Crystal & Space group & Case & Theory & Remark & Result \\
\hline
Ti$_{2}$MoNbRu$_{4}$ & Pmmm & ε$_{biax}$ = -1.2% in the (100) plane & r²SCAN & - & density of states N(E) averaged over approximately E$_{F}$ ± 0.2 eV 0.751 states/eV per atom; strain energy 5.916 meV/atom; ⟨σ$_{∥}$⟩ (tension positive) -5.313 GPa \\
Ni$_{4}$SiGe$_{3}$ & Pm & - & MS2 & - & density of states N(E) averaged over approximately E$_{F}$ ± 0.2 eV 0.281 states/eV per atom \\
Sc2MgTl & Fm-3m & on the lattice of Li2MgTl & GGA-PBE & - & density of states N(E) averaged over approximately E$_{F}$ ± 0.2 eV 0.949 states/eV per atom; mean carrier speed at the Fermi energy 1.791 10⁵ m/s \\
RuZrN$_{2}$ & P$\bar{6}$m2 & - & GGA-PBEsol & - & density of states N(E) averaged over approximately E$_{F}$ ± 0.2 eV 0.683 states/eV per atom; mean carrier speed at the Fermi energy 2.779 10⁵ m/s \\
Ti$_{2}$CN & R$\bar{3}$m & ε$_{biax}$ = +3% in the (0001) plane & TPSS & - & density of states N(E) averaged over approximately E$_{F}$ ± 0.2 eV 0.337 states/eV per atom; mean carrier speed at the Fermi energy 5.760 10⁵ m/s \\
VMgAs & C2 & lattice parameters set to VInAs values & GGA-PBEsol & - & density of states N(E) averaged over approximately E$_{F}$ ± 0.2 eV 0.856 states/eV per atom \\
Na$_{3}$Bi$_{2}$ & C2/c & +2.4% strain along [100], no Poisson relaxation & r²SCAN & doubtful & density of states N(E) averaged over approximately E$_{F}$ ± 0.2 eV 0.295 states/eV per atom \\
Co$_{3}$Cu$_{3}$Cd$_{2}$N$_{2}$ & P$\bar{4}$m2 & ε$_{biax}$ = +1.6% in the (001) plane & GGA-PBE & - & density of states N(E) averaged over approximately E$_{F}$ ± 0.2 eV 0.452 states/eV per atom; spin polarization near the Fermi level -40.47 %; maximum site-projected spin moment 1.027 μB; strain energy 4.642 meV/atom; ⟨σ$_{∥}$⟩ (tension positive) 3.847 GPa \\
VZr$_{2}$N$_{3}$ & I4/mmm & lattice parameters set to HfZr$_{2}$N$_{3}$ values & r²SCAN & - & density of states N(E) averaged over approximately E$_{F}$ ± 0.2 eV 0.293 states/eV per atom; spin polarization near the Fermi level 22.58 %; maximum site-projected spin moment 2.212 μB \\
WRuIrCo & Pmmm & - & DFT-LDA & - & density of states N(E) averaged over approximately E$_{F}$ ± 0.2 eV 0.509 states/eV per atom; mean carrier speed at the Fermi energy 4.899 10⁵ m/s \\
NiSi & Fm$\bar{3}$m & - & PW91 & - & density of states N(E) averaged over approximately E$_{F}$ ± 0.2 eV 0.570 states/eV per atom; mean carrier speed at the Fermi energy 8.113 10⁵ m/s \\
hcp Mg & P63/mmc & - & GGA-PBEsol & - & density of states N(E) averaged over approximately E$_{F}$ ± 0.2 eV 0.407 states/eV per atom \\
TaCu & R$\bar{3}$m & - & revPBE & - & density of states N(E) averaged over approximately E$_{F}$ ± 0.2 eV 0.760 states/eV per atom; mean carrier speed at the Fermi energy 5.437 10⁵ m/s \\
TaVO$_{4}$ & Cmmm & - & r²SCAN & - & density of states N(E) averaged over approximately E$_{F}$ ± 0.2 eV 0.342 states/eV per atom; spin polarization near the Fermi level 96.98 %; maximum site-projected spin moment 1.479 μB \\
CdIn & P-6m2 & - & DFT-LDA & - & density of states N(E) averaged over approximately E$_{F}$ ± 0.2 eV 0.404 states/eV per atom; mean carrier speed at the Fermi energy 13.65 10⁵ m/s \\
TaNb$_{3}$ & Fm$\bar{3}$m & ε$_{biax}$ = -1% in the (001) plane & DFT-LDA & - & density of states N(E) averaged over approximately E$_{F}$ ± 0.2 eV 1.440 states/eV per atom; mean carrier speed at the Fermi energy 5.360 10⁵ m/s \\
MgLa$_{2}$Ge$_{2}$ & P4/mbm & - & DFT-LDA & - & density of states N(E) averaged over approximately E$_{F}$ ± 0.2 eV 0.385 states/eV per atom \\
Au$_{2}$Cu$_{2}$In$_{3}$Sn & Pmm2 & ε$_{biax}$ = -0.5% in the (001) plane & PW91 & - & density of states N(E) averaged over approximately E$_{F}$ ± 0.2 eV 0.328 states/eV per atom \\
Cs$_{2}$CuAsBr$_{6}$ & P4/mmm & at a pressure of 1.5 GPa & GGA-PBEsol & doubtful & density of states N(E) averaged over approximately E$_{F}$ ± 0.2 eV 0.174 states/eV per atom \\
Fe3NiP4 & Pm & +3% uniaxial strain along [100] & PW91 & - & density of states N(E) averaged over approximately E$_{F}$ ± 0.2 eV 0.453 states/eV per atom \\
Al$_{3}$In & Pm$\bar{3}$m & ε$_{biax}$ = +1.5% in the (111) plane & r²SCAN & - & density of states N(E) averaged over approximately E$_{F}$ ± 0.2 eV 0.398 states/eV per atom; ⟨σ$_{∥}$⟩ (tension positive) 1.324 GPa \\
ScRuGe & P$\bar{6}$2m & ε$_{biax}$ = -1.2% in the (0001) plane & LAK & - & density of states N(E) averaged over approximately E$_{F}$ ± 0.2 eV 0.247 states/eV per atom; ⟨σ$_{∥}$⟩ (tension positive) -3.197 GPa \\
Nb3Mo3RhAl & Pmm2 & - & DFT-LDA & - & density of states N(E) averaged over approximately E$_{F}$ ± 0.2 eV 1.177 states/eV per atom \\
TaSiC$_{2}$ & P3m1 & ε$_{biax}$ = +3% in the (0001) plane & GGA-PBE & - & density of states N(E) averaged over approximately E$_{F}$ ± 0.2 eV 0.485 states/eV per atom; mean carrier speed at the Fermi energy 3.399 10⁵ m/s; strain energy 25.42 meV/atom; ⟨σ$_{∥}$⟩ (tension positive) 10.83 GPa \\
ZnNiTe2 & P-3m1 & on the lattice of MnNiTe2 & GGA-PBEsol & - & density of states N(E) averaged over approximately E$_{F}$ ± 0.2 eV 0.574 states/eV per atom; mean carrier speed at the Fermi energy 6.168 10⁵ m/s \\
Al$_{2}$NiAg & R3m & - & GGA-PBEsol & - & density of states N(E) averaged over approximately E$_{F}$ ± 0.2 eV 0.455 states/eV per atom; mean carrier speed at the Fermi energy 5.561 10⁵ m/s; isotropically averaged Drude plasma energy 6.127 eV; in-plane Drude plasma frequency 5.943 eV; bare c-axis plasma frequency ω$_{p}$,c 6.479 eV; direction-averaged ρλ 10.15 10⁻¹⁶ Ω m² \\
NaLiNb$_{2}$Se$_{6}$ & R32 & - & revPBE & - & density of states N(E) averaged over approximately E$_{F}$ ± 0.2 eV 0.210 states/eV per atom \\
CdHgSbCl & P3m1 & at a pressure of 0.5 GPa & revPBE+D3(BJ) & - & density of states N(E) averaged over approximately E$_{F}$ ± 0.2 eV 0.227 states/eV per atom \\
Ga$_{2}$PSb & P3m1 & lattice parameters set to In$_{2}$PSb values & GGA-PBEsol & - & density of states N(E) averaged over approximately E$_{F}$ ± 0.2 eV 0.109 states/eV per atom \\
ZrPtSe$_{3}$Te & - & two-dimensional (2D) nanosheet, -1% in-plane biaxial strain & GGA-PBE & - & density of states N(E) averaged over approximately E$_{F}$ ± 0.2 eV 0.258 states/eV per atom \\
PtNiSi$_{2}$ & Pmn2$_{1}$ & - & GGA-PBEsol & - & density of states N(E) averaged over approximately E$_{F}$ ± 0.2 eV 0.272 states/eV per atom \\
β-MoGe$_{2}$ & - & ε$_{biax}$ = +0.5% in the (001) plane & GGA-PBEsol & - & density of states N(E) averaged over approximately E$_{F}$ ± 0.2 eV 0.226 states/eV per atom; mean carrier speed at the Fermi energy 3.954 10⁵ m/s; strain energy 0.848 meV/atom; ⟨σ$_{∥}$⟩ (tension positive) 1.999 GPa \\